Co2LaBGe (I4mm, No. 107) by DFT-PBEsol → elastic constant C33 136.1 GPa, elastic constant C44 82.44 GPa, Drude plasma energy (mean over directions) 3.440 eV, Drude plasma energy (in the basal plane) 2.617 eV, Drude plasma energy (along c) 4.669 eV, resistivity times mean free path, ρλ (mean over directions) 15.37 10⁻¹⁶ Ω m²
ZrNi2P2 (I4/mmm) by DFT (LDA) → volume 12.5 Å³ per atom
Ba2ZrTaO6 (Fm-3m) by DFT-r2SCAN → volume 14.3 Å³ per atom
NaBiZr2O6 (R3) by HSE03+SOC → calculated smallest direct gap 4.115 eV, hole mass (harmonic mean over directions) 3.574 m_e, shear modulus (Hill average) 63.52 GPa, Young's modulus (Hill average) 156.8 GPa, elastic constant C11 203.3 GPa, elastic constant C12 71.78 GPa